Simulation summary

With r2SCAN+D3(BJ), we obtain for LaAuS3 [P2_1/m, monoclinic] (remark: doubtful: it includes the strain energy of another functional's geometry) a formation enthalpy of -1.33 eV per atom.